Calculated properties

formula & case & functional & remark & result \\
\hline
ordinary bond between two Si atoms near the boundary between SiO2 and Si0.5Ge0.5(001) epitaxially strained to Si & 1.6 Å into the Si0.5Ge0.5 from interface 1, total charge 0, reaction: Si-Si + HF → Si-F + H-Si & HISS & one path at one site in one model; not checked against measurements & IS energy referenced to the separated reactants, neutral site and gas-phase HF -0.21 eV; E_TS − E(site⁰) − E(HF, gas) 2.00 eV \\
O vacancy near the SiO2/Si0.75Ge0.25(001) interface, with Si0.75Ge0.25 strained to Si & 0.9 Å into the Si0.75Ge0.25 from interface 1, total charge 0, reaction: Si-Si + HF → Si-F + H-Si & r²SCAN+rVV10 & one path at one site in one model; the reactants have a lower arrangement; not checked against measurements & IS energy referenced to the separated reactants, neutral site and gas-phase HF -0.18 eV \\
vacant O site near the interface of (001)-oriented monoclinic HfO2 on amorphous SiO2 & 2.2 Å into the amorphous SiO2 from interface 1, total charge 0, reaction: among the atoms of Si-Si + HF, a step that breaks Hf-F, O-Si, Si-F, Si-O and Si-H and forms Si-H and Si-F & r²SCAN+rVV10 & one path at one site in one model; not checked against measurements & IS energy referenced to the separated reactants, neutral site and gas-phase HF -3.83 eV; final-state energy relative to the isolated neutral site and gas-phase HF -2.00 eV \\
a regular Zn-O bond near the interface of amorphous HfO2 on amorphous InGaZn4O7 & 1.9 Å into the amorphous InGaZn4O7 from interface 2, total charge 0, reaction: among the atoms of Zn-O + HF, a step that breaks Zn-O, Zn-F, O-Hf, Hf-O and O-H and forms Zn-F, O-Hf, O-H and Hf-O & HISS & one path at one site in one model; may include a change elsewhere in the stack; not checked against measurements & IS energy referenced to the separated reactants, neutral site and gas-phase HF -1.16 eV; final-state energy relative to the isolated neutral site and gas-phase HF -0.75 eV \\
O vacancy in the vicinity of the a-InGaZnO4/a-SiO2 interface (model no. 2) & 1.8 Å into the amorphous SiO2 from interface 1, total charge 0, reaction: Si-Si + HF → Si-F + H-Si & r²SCAN+rVV10 & one path at one site in one model; may include a change elsewhere in the stack; the reactants have a lower arrangement; not checked against measurements & IS energy referenced to the separated reactants, neutral site and gas-phase HF -0.47 eV \\
an O vacancy near the interface of SiO2 on Si(001) & 0.0 Å into the Si from interface 1, total charge 0, reaction: Si-Si + HF → Si-F + H-Si & r²SCAN+rVV10 & one path at one site in one model; an end point may not be fully relaxed; the path dips below its start; the reactants have a lower arrangement; not checked against measurements & IS energy referenced to the separated reactants, neutral site and gas-phase HF -0.24 eV \\
regular Si-O bond near the interface of orthorhombic Hf0.5Zr0.5O2(100) on amorphous SiO2 & 0.6 Å into the amorphous SiO2 from interface 1, total charge 0, reaction: among the atoms of Si-O + HF, a step that breaks Hf-O, Hf-O, Si-O, Si-F and O-H and forms Hf-O, Hf-O, Si-F, Si-O and O-H & DFT-r2SCAN & one path at one site in one model; may include a change elsewhere in the stack; not checked against measurements & IS energy referenced to the separated reactants, neutral site and gas-phase HF -1.05 eV; final-state energy relative to the isolated neutral site and gas-phase HF 0.88 eV \\
O vacancy near the interface of SiO2 on the ±c polar faces of 4H-SiC & 5.2 Å into the amorphous SiO2 from interface 1, the Si face, (0001), of 4H-SiC against SiO2, total charge 0, reaction: Si-Si + HF → Si-F + H-Si & DFT-r2SCAN & one path at one site in one model; not checked against measurements & IS energy referenced to the separated reactants, neutral site and gas-phase HF -0.26 eV; E_TS − E(site⁰) − E(HF, gas) 1.19 eV; final-state energy relative to the isolated neutral site and gas-phase HF -2.58 eV \\
regular Al-O bond near the a-ZrO2/a-Al2O3 interface & 1.0 Å into the amorphous Al2O3 from interface 1, total charge 0, reaction: among the atoms of Al-O + HF, a step that breaks Zr-F, Zr-F, O-Al, O-H and Al-O and forms O-H, Al-F and Al-F & RPBE & one path at one site in one model; an end point may not be fully relaxed; not checked against measurements & IS energy referenced to the separated reactants, neutral site and gas-phase HF 0.62 eV; final-state energy relative to the isolated neutral site and gas-phase HF 0.56 eV \\
regular Si-O bond near the interface of SiO2 on the polar faces of GaN & 1.3 Å into the amorphous SiO2 from interface 1, the Ga face, (0001), of GaN against SiO2, total charge 0, reaction: Si-O + HF → Si-F + H-O & r²SCAN+rVV10 & one path at one site in one model; not checked against measurements & IS energy referenced to the separated reactants, neutral site and gas-phase HF -0.95 eV; E_TS − E(site⁰) − E(HF, gas) 1.04 eV; final-state energy relative to the isolated neutral site and gas-phase HF -1.25 eV \\
a regular Si-N bond near the interface of Si2N2O on Si(001) & 2.2 Å into the amorphous Si2N2O from interface 1, total charge 0, reaction: Si-N + HF → Si-F + H-N & HISS & one path at one site in one model; the bonds that change differ from those named; may include a change elsewhere in the stack; not checked against measurements & IS energy referenced to the separated reactants, neutral site and gas-phase HF 0.98 eV; final-state energy relative to the isolated neutral site and gas-phase HF -1.04 eV \\
a regular Al-O bond near the interface of amorphous Al2O3 on amorphous In3GaZn2O8 & 0.0 Å into the amorphous Al2O3 from interface 1, total charge 0, reaction: among the atoms of Al-O + HF, a step that breaks Zn-O, Zn-O, O-H, O-Al and Al-O and forms Ga-O, Zn-O, Zn-O, Zn-O, O-H and Al-O & DFT-HSE06 & one path at one site in one model; may include a change elsewhere in the stack; not checked against measurements & IS energy referenced to the separated reactants, neutral site and gas-phase HF 0.10 eV; final-state energy relative to the isolated neutral site and gas-phase HF -0.10 eV \\
regular Ga-O bond near the a-HfO2/a-InGa3Zn2O8 interface & 2.2 Å into the amorphous InGa3Zn2O8 from interface 1, total charge 0, reaction: Ga-O + HF → Ga-F + H-O & DFT-r2SCAN & one path at one site in one model; the bonds that change differ from those named; an end point may not be fully relaxed; the path dips below its start; not checked against measurements & IS energy referenced to the separated reactants, neutral site and gas-phase HF -0.30 eV \\
regular Zn-O bond near the a-HfO2/a-InGaZnO4 interface & 0.4 Å into the amorphous HfO2 from interface 1, total charge 0, reaction: among the atoms of Zn-O + HF, a step that breaks Ga-O, Ga-O, Zn-O, Zn-O, O-H, Hf-O and Hf-O and forms Zn-O, O-H and Hf-O & HISS & one path at one site in one model; not checked against measurements & IS energy referenced to the separated reactants, neutral site and gas-phase HF -1.38 eV; final-state energy relative to the isolated neutral site and gas-phase HF -1.75 eV \\
O vacancy near the interface of HfO2/SiO2 on the Si(001) substrate & 2.6 Å into the amorphous SiO2 from interface 1, the upper (001) face of Si against SiO2, total charge 0, reaction: among the atoms of Si-Si + HF, a step that breaks F-H and forms Hf-O, O-Hf, Si-H and Si-F & r²SCAN+rVV10 & one path at one site in one model; the reactants have a lower arrangement; not checked against measurements & IS energy referenced to the separated reactants, neutral site and gas-phase HF 0.04 eV \\
a regular Al-O bond near the interface of Al2O3 on GaN(0001) & 1.6 Å into the amorphous Al2O3 from interface 1, the Ga face, (0001), of GaN against Al2O3, total charge 0, reaction: among the atoms of Al-O + HF, a step that breaks O-Al, Al-O and O-Al and forms Ga-O, O-Al, O-Al, O-Al, Al-O and Al-F & DFT-r2SCAN & one path at one site in one model; not checked against measurements & IS energy referenced to the separated reactants, neutral site and gas-phase HF 0.25 eV; final-state energy relative to the isolated neutral site and gas-phase HF 0.03 eV \\
regular In-O bond near the a-Al2O3/a-InGaZnO4 interface & 2.0 Å into the amorphous InGaZnO4 from interface 1, total charge 0, reaction: among the atoms of In-O + HF, a step that breaks In-O, In-O, In-O, In-O, Zn-O, O-Al and O-H and forms In-O, In-O, In-F, In-O, O-Al, O-Al and O-H & RPBE & one path at one site in one model; not checked against measurements & IS energy referenced to the separated reactants, neutral site and gas-phase HF -0.12 eV; final-state energy relative to the isolated neutral site and gas-phase HF -0.41 eV \\
regular Zn-O bond near the a-HfO2/a-In3GaZn2O8 interface & 0.9 Å into the amorphous HfO2 from interface 1, total charge 0, reaction: among the atoms of Zn-O + HF, a step that breaks O-H and Hf-O and forms Zn-O, O-Hf and O-H & HISS & one path at one site in one model; not checked against measurements & IS energy referenced to the separated reactants, neutral site and gas-phase HF -0.72 eV; final-state energy relative to the isolated neutral site and gas-phase HF -1.35 eV \\